DFT results

## Ca2Mg2Ta2O9 (P-3c1, #165)
HSE results
volume: 12.1 Å³/atom